DFT results

With r²SCAN, we obtain for the (210) surface plane of Mg₂NiRh₅B₂ [P4/mbm] (Mg-terminated, with NiRh (out of NiRh₃) and Mg beneath and, on the other side, Mg-terminated, with 2 Rh (out of NiRh₃) and Mg beneath) a mean surface energy of 2.08 J/m² and a mean tensile surface stress averaged over directions of 1.5 N/m.
Calculations on the (001) surface plane of Ag₂In₂TeSe₃ [C2] (Se-terminated, with In beneath and, on the other side, Ag-terminated, with Te beneath) with r2SCAN+rVV10 yield a mean surface energy of 0.43 J/m² and a mean tensile surface stress averaged over directions of 0.3 N/m.
Calculations on the (10-11) surface plane of Ba₃MnN₃ [P6₃/m] (Ba-terminated, with Ba and N beneath) with r²SCAN yield a mean surface energy of 0.54 J/m² and a mean tensile surface stress averaged over directions of 0.0 N/m.
Calculations on the (210) surface plane of schafarzikite-type MnSb₂O₄ (SbO₂-terminated, with SbO₂, O, Sb (out of SbO), O, Mn₂Sb₂, O, O, O (out of SbO), O, 2 O (out of SbO₂), Sb (out of SbO₂) and 2 Mn beneath and, on the other side, terminated by 2 O (out of SbO₂), with Sb (out of SbO₂), Sb (out of SbO), O, O (out of SbO) and 2 Mn beneath) with r2SCAN+U yield a mean surface energy of 0.39 J/m², a filled surface states above valence top of 0.85 eV and a mean tensile surface stress averaged over directions of 0.1 N/m.
Calculations on the (10-11) surface plane of TaNbGaC [P6₃mc] (Nb-terminated, with C beneath and, on the other side, Ga-terminated, with Nb and C beneath) with r²SCAN yield a mean surface energy of 2.29 J/m² and a mean tensile surface stress averaged over directions of 2.0 N/m.
Calculations on the (101) surface plane of MnCu₃ [I4/mmm] (Mn-terminated, with Cu beneath and, on the other side, Cu-terminated, with Cu and Cu beneath) with r²SCAN yield a mean surface energy of 1.84 J/m² and a mean tensile surface stress averaged over directions of 1.9 N/m.
Calculations on the (10-10) surface plane of ZrFe₆P₄ [P-6m2] (terminated by a half layer of Fe, with 2 Fe beneath and, on the other side, terminated by a half layer of Fe, with 2 P beneath) with r²SCAN yield a mean surface energy of 1.92 J/m² and a mean tensile surface stress averaged over directions of 0.6 N/m.
Calculations on the (110) surface plane of Hg₂CdSe₃ [Cc] (Hg-terminated, with Se, Hg, Se and Cd beneath and, on the other side, Se-terminated, with Hg, Se, Hg, Se and Cd beneath) with r2SCAN+rVV10 yield a mean surface energy of 0.43 J/m² and a mean tensile surface stress averaged over directions of 0.1 N/m.
With r²SCAN, we obtain for the (10-11) surface plane of ZrAl₈C₇ [R-3m] (Zr-terminated, with Al beneath and, on the other side, Al-terminated, with C, Al, C, Al, C, Al, C, Al, C, Al and C beneath) a mean surface energy of 2.19 J/m² and a mean tensile surface stress averaged over directions of -0.3 N/m.
Calculations on the (110) surface plane of BaIrO₃ (barium iridium trioxide) [C2/c] (terminated by a half layer of Ba₂Ir₂, with O beneath) with r²SCAN yield a mean surface energy of 0.84 J/m² and a mean tensile surface stress averaged over directions of 0.1 N/m.
With r²SCAN, we obtain for the (11-20) surface plane of Ta₂V₃Si [P6₃/mmc] (Ta₂VSi-terminated, with 2 V beneath and, on the other side, terminated by 2 V, with Ta₂VSi beneath) a mean surface energy of 2.75 J/m² and a mean tensile surface stress averaged over directions of 2.9 N/m.
Calculations on the (100) surface plane of TiFe₄Sn [F-43m] (Sn-terminated, with 2 Fe beneath and, on the other side, terminated by 2 Fe, with Ti beneath) with r²SCAN yield a mean surface energy of 2.06 J/m² and a mean tensile surface stress averaged over directions of 1.5 N/m.
Calculations on the (010) surface plane of Y₃BiO₇ [P-1] (terminated by 3 O, with Y beneath and, on the other side, O-terminated, with O and 2 O beneath) with r²SCAN yield a mean surface energy of 1.04 J/m², a filled surface states above valence top of 0.41 eV, an empty surface states below conduction bottom of 0.87 eV and a mean tensile surface stress averaged over directions of 2.0 N/m.
Calculations on the (110) surface plane of Ba₃GaO₅ [I4/mcm] (Ba-terminated, with Ba₂O₂ beneath and, on the other side, terminated by 2 O, with Ba₂Ga₂O₄ beneath) with r²SCAN yield a mean surface energy of 0.76 J/m² and a mean tensile surface stress averaged over directions of -0.1 N/m.
With r²SCAN, we obtain for the (10-10) surface plane of Y₁₀RhAl₃ [P6₃/mmc] (terminated by 2 Y, with Y beneath and, on the other side, Y-terminated, with 2 Al beneath) a mean surface energy of 1.14 J/m² and a mean tensile surface stress averaged over directions of 1.3 N/m.
Calculations on the (311) surface plane of half-Heusler TaCoSn (terminated by a half layer of Sn, with Ta beneath and, on the other side, terminated by a half layer of Sn, with Co beneath) with r²SCAN yield a mean surface energy of 2.65 J/m² and a mean tensile surface stress averaged over directions of 1.6 N/m.
With r²SCAN, we obtain for the (001) surface plane of La₃SnO₂ [I4/mmm] (O-terminated, with 2 La beneath and, on the other side, LaSn-terminated, with O beneath) a mean surface energy of 0.79 J/m² and a mean tensile surface stress averaged over directions of 0.6 N/m.
With r2SCAN+rVV10, we obtain for the (0001) surface plane of Na₃Sr₃GaP₄ [P6₃mc] (terminated by 3 Na, with 3 P beneath and, on the other side, P-terminated, with 3 Sr beneath) a mean surface energy of 0.93 J/m² and a mean tensile surface stress averaged over directions of 0.4 N/m.
With r2SCAN+rVV10, we obtain for the (001) surface plane of CuHg₂GaTe₄ [I-4] (CuHg-terminated, with 2 Te beneath and, on the other side, terminated by 2 Te, with HgGa beneath) a mean surface energy of 0.68 J/m² and a mean tensile surface stress averaged over directions of 0.8 N/m.
Calculations on the (201) surface plane of Pr₃SbO₇ [Cmcm] (terminated by O (out of PrO₂), with O (out of PrO₂), PrSbO (out of PrSbO₂) and PrO₂ beneath and, on the other side, terminated by O (out of PrSbO₂), with PrO (out of PrO₂), O, PrO (out of PrO₂) and PrSbO₂ beneath) with r²SCAN yield a mean surface energy of 1.37 J/m², a filled surface states above valence top of 0.77 eV, an empty surface states below conduction bottom of 0.14 eV and a mean tensile surface stress averaged over directions of 0.2 N/m.
With r²SCAN, we obtain for the (110) surface plane of CoSbS (cobalt sulfoantimonide) [P2₁3] (terminated by 2 Sb, with CoSbS beneath and, on the other side, CoSbS-terminated, with Co beneath) a mean surface energy of 1.19 J/m² and a mean tensile surface stress averaged over directions of 1.0 N/m.
Calculations on the (110) surface plane of Y₂Si₉B₃₆C [Cm] (SiB₂-terminated, with 2 B beneath and, on the other side, B-terminated, with Y beneath) with r²SCAN yield a mean surface energy of 2.50 J/m² and a mean tensile surface stress averaged over directions of 0.5 N/m.
With r2SCAN+U, we obtain for the (103) surface plane of K2NiF4-type SrLaCoO₄ [I4mm] (O-terminated, with 0.5 O (out of 2 O) and La beneath and, on the other side, terminated by 1.5 O (out of 2 O), with Sr beneath) a mean surface energy of 1.67 J/m² and a mean tensile surface stress averaged over directions of -0.6 N/m.
With r²SCAN, we obtain for the (20-1) surface plane of Ti₅NbC₅ [C2/m] (Ti₃C₂-terminated, with Ti beneath and, on the other side, Ti-terminated, with NbC₃ beneath) a mean surface energy of 2.01 J/m² and a mean tensile surface stress averaged over directions of 3.5 N/m.